Calculated properties

Compound  Space group  Case  Theory  Result
SnO  Pmn2_1  two-dimensional structure, 2L  PET-OMAD-S+D3(BJ) (machine-learned potential)  cleavage energy E_cl 0.63 J m-2
InGaS2  -  neutral missing S atom (v_S) (next to 3 In) in a sheet, supercell size: 36 atoms  r2SCAN meta-GGA  calculated maximum bandgap in the neighbourhood of the Fermi energy 1.485 eV; calculated energy separation between the highest filled and lowest empty states 1.485 eV
In2AlPAs2(010) surface  Cm  8.3 Å thick film  DFT-LDA  ionization energy 5.37 eV
InGaNAs(11-20) surface  P3m1  7.6 Å thick film  r2SCAN meta-GGA  ionization energy 5.32 eV